{"compound": "InGaZnO4 (amorphous, low density, 4.75 g/cm³)", "system": "O atom (bonded to 2 In and 1 Ga; 3.66 Å from the defect) at an O vacancy (charge 0; the missing O was bonded to 3 In; nearest metals In at 1.7 Å, In at 1.9 Å, In at 2.0 Å, Zn at 3.1 Å and Zn at 3.4 Å)", "method": "HSE06 on r2SCAN geometries", "remark": "such values missed their lab check; a learned potential made the glass", "¹⁷O C_Q [MHz]": -4.29}